PaMnAl (space group Imma) by r2SCAN meta-GGA => net magnetic moment μ 0.64 μ_B/atom
FeCo2RhPd2 (space group Amm2) by r2SCAN meta-GGA => net magnetic moment μ 1.52 μ_B/atom